Formula  Case  Method  Remark  VBM depth below vacuum [eV]
SiS2  2D sheet  HSE06+D3  -  7.0
ordered InSe0.5S0.5  2D sheet  HSE06@PBE  doubtful  6.5
PbAt2  sheet, two layers, turned 180°, At over Pb  DFT-HSE06  -  6.2
BSe  2D sheet, bilayer, one layer rotated by 180°, Se at the hollow site  DFT (LDA)  -  5.6